Calculated properties

compound; space group; method; result
monoclinic KMgZnCl5; C2/c, no. 15; r2SCAN+rVV10; calculated band gap Eg 5.22 eV
Zr5CoPb3; P63/mcm; DFT-r2SCAN; "saturation magnetization 0.037 T; spin polarization at EF 4 %"